compound; space group; case; theory; remark; result
wurtzite InN; P63mc; interstitial Cl; HSE06 + a hydrogenic model with r2SCAN's band mass; "an unsure finite-size correction; a lower state may be missing; this method missed its lab check"; "transition level above valence band (+1/0) 0.68 eV; transition level below conduction band (+1/0) 0.00 eV"
an extra Ca atom in fluorosilicate glass (SiOF) with 7% F; -; mean over cells' lowest sites; DFT (r2SCAN); "not checked against measurements; the glass is a bond-switching model"; transition level above valence band (+2/0) 4.01 eV
sinoite (disilicon dinitride oxide); -; As incorporated on the N sublattice; r2SCAN with HSE06 band edges; the host's gap may be too narrow; "transition level above valence band (+1/0) 1.02 eV; transition level below conduction band (+1/0) 5.60 eV"
hexagonal La2O3; P-3m1; interstitial F; hybrid DFT (HSE06); "a lower state may be missing; r2SCAN misplaces the host's 4f levels; the host's gap may be too narrow; the guest may have taken a host atom's site; this method missed its lab check"; "transition level above valence band (+2/+1) 0.47 eV; transition level below conduction band (+2/+1) 4.80 eV; transition level above valence band (+1/-1) 1.67 eV; transition level below conduction band (+1/-1) 3.61 eV"
4H-silicon carbide; -; Re incorporated on the C sublattice, Wyckoff 2a site, 4-fold coordinated by Si, mean neighbour distance 1.89 Å; hybrid DFT (HSE06); "spin-orbit coupling matters here, and is left out; less sure for a partly filled d or f shell; a charge may not be stable; the host's gap may be too narrow"; "transition level above valence band (+3/+2) 0.60 eV; transition level below conduction band (+3/+2) 2.54 eV; transition level above valence band (+2/+1) 0.76 eV; transition level below conduction band (+2/+1) 2.38 eV"
beta-silicon nitride; -; Sb incorporated on the Si sublattice, ground-state configuration in each charge state; DD-r2SCAN; not checked against measurements; "transition level above valence band (+1/-1) 3.48 eV; pressure coefficient of the transition level's height above the valence band (+1/-1) -2 meV/GPa; pressure coefficient of the transition level's depth below the conduction band (+1/-1) 16 meV/GPa"
Ti on W's site beside a vacancy of S in free-standing monolayer 2H-WS2; -; -; dielectric-dependent range-separated hybrid r2SCAN; such values missed their lab check; "transition level above valence band (0/-1) 1.16 eV; transition level below conduction band (0/-1) 1.77 eV; transition level relative to the vacuum level (0/-1) -5.27 eV; transition level above valence band (-1/-2) 2.25 eV; transition level below conduction band (-1/-2) 0.68 eV; transition level relative to the vacuum level (-1/-2) -4.18 eV"
F adatom on free-standing monolayer h-BN; -; -; r2SCAN+rVV10; "depends on the cell's size; such values missed their lab check"; "transition level above valence band (+1/0) -0.49 eV; transition level relative to the vacuum level (+1/0) -6.53 eV"
MgAl2O4 spinel; Fd-3m; B on Al's site; DD-RSH-CAM; the host's gap may be too wide; "transition level above valence band (+1/0) 2.77 eV; transition level below conduction band (+1/0) 6.47 eV; transition level above valence band (0/-2) 8.35 eV; transition level below conduction band (0/-2) 0.88 eV"
Al adatom on free-standing monolayer GaS; -; -; dielectric-dependent range-separated hybrid r2SCAN; such values missed their lab check; "transition level above valence band (+1/0) 3.01 eV; transition level below conduction band (+1/0) 1.28 eV; transition level relative to the vacuum level (+1/0) -4.33 eV; transition level above valence band (0/-1) 3.04 eV; transition level below conduction band (0/-1) 1.25 eV; transition level relative to the vacuum level (0/-1) -4.29 eV"
cristobalite-like germanium diselenide; I-42d; Sb incorporated on the Ge sublattice; G₀W₀@r2SCAN + r2SCAN+rVV10 relaxation energies; "a charge may not be stable; not converged with the cell's size; not checked against measurements"; "transition level above valence band (+1/0) 1.21 eV; transition level above valence band (0/-1) 1.28 eV"
HfZrO4; P-1; Sb on Hf's site, an ordered alloy; G₀W₀@r2SCAN + r2SCAN relaxation energies; "the host's gap may be too narrow; not converged with the cell's size; not checked against measurements"; transition level above valence band (+1/-1) 3.20 eV
substitutional defect Cl_Bi in an unsupported BiOCl sheet one monolayer thick; -; -; hybrid DFT (HSE06); "the same atoms are lower as another defect; one charge is never the lowest in HSE06 (negative U); such values missed their lab check"; "transition level above valence band (-1/-2) 1.15 eV; transition level below conduction band (-1/-2) 2.62 eV; transition level relative to the vacuum level (-1/-2) -7.03 eV"
IGZO; P2/m; F–H defect pair (Fᵢ–Hᵢ), ordered-cation model, N↑ − N↓ equivalent to 1 μB at q = +1 and 0 μB at q = 0; DFT (r2SCAN); "the same atoms are lower as another defect; one charge would lose its carrier to a band; this method missed its lab check"; "transition level above valence band (+1/0) -0.16 eV; transition level below conduction band (+1/0) 1.95 eV"
free-standing 2H-MoS₂ monolayer containing Zr_Mo beside V_S; -; -; rev-vdW-DF2; such values missed their lab check; "transition level above valence band (-1/-2) 1.61 eV; transition level below conduction band (-1/-2) 0.11 eV; transition level relative to the vacuum level (-1/-2) -4.55 eV"
Sb-for-S substitution in a freestanding 1T-phase SnS₂ monolayer; -; -; r2SCAN+rVV10; such values missed their lab check; "transition level above valence band (0/-1) 1.27 eV; transition level below conduction band (0/-1) 0.69 eV; transition level relative to the vacuum level (0/-1) -5.85 eV"
H adatom on a freestanding 1T-phase ZrS₂ monolayer; -; -; r2SCAN+rVV10 + SOC; "a shallow level, mostly set by the cell's size; depends on the cell's size; such values missed their lab check"; "transition level above valence band (+1/0) 1.27 eV; transition level below conduction band (+1/0) 0.23 eV; transition level relative to the vacuum level (+1/0) -5.49 eV"
substitutional defect Os_Mo in an unsupported 2H-MoTe₂ sheet one monolayer thick; -; -; rev-vdW-DF2; such values missed their lab check; "transition level above valence band (0/-1) 1.20 eV; transition level below conduction band (0/-1) -0.09 eV; transition level relative to the vacuum level (0/-1) -3.88 eV"
monoclinic hafnium oxide; -; Ni incorporated on the Hf sublattice, M_tot = 1 μ_B at q = -1, M_tot = 2 μ_B at q = -2; HISS; "the spin is unsure; this method missed its lab check"; "transition level above valence band (-1/-2) 1.69 eV; transition level below conduction band (-1/-2) 4.88 eV"
Se-for-Hf substitution in a freestanding 1T-phase HfSe₂ monolayer; -; -; hybrid DFT (HSE06); such values missed their lab check; "transition level above valence band (0/-2) 1.42 eV; transition level below conduction band (0/-2) -0.06 eV; transition level relative to the vacuum level (0/-2) -4.71 eV"
cubic diamond (carbon); -; Al–H defect pair (Al_C–Hᵢ), ground-state configuration in each charge state; DD-r2SCAN; the pair may not be bound; "transition level above valence band (0/-1) 4.48 eV; pressure coefficient of the transition level's height above the valence band (0/-1) 18 meV/GPa; pressure coefficient of the transition level's depth below the conduction band (0/-1) -12 meV/GPa"
hafnon (hafnium silicate); -; Ge incorporated on the Hf sublattice; r2SCAN with HSE06 band edges; the host's gap may be too narrow; "transition level above valence band (0/-2) 3.88 eV; transition level below conduction band (0/-2) 3.36 eV"
free-standing 2H-MoSe₂ monolayer containing Cr_Mo beside V_Se; -; -; r2SCAN+rVV10 + SOC; such values missed their lab check; "transition level above valence band (+1/0) -0.17 eV; transition level below conduction band (+1/0) 1.63 eV; transition level relative to the vacuum level (+1/0) -5.65 eV; transition level above valence band (0/-1) 0.80 eV; transition level below conduction band (0/-1) 0.67 eV; transition level relative to the vacuum level (0/-1) -4.68 eV"
gallium phosphide; -; Hf incorporated on the Ga sublattice; hybrid DFT (HSE06); "spin-orbit coupling matters here, and is left out; less sure for a partly filled d or f shell; this method missed its lab check"; "transition level above valence band (+1/0) 1.56 eV; transition level below conduction band (+1/0) 0.70 eV; transition level above valence band (0/-1) 2.10 eV; transition level below conduction band (0/-1) 0.16 eV"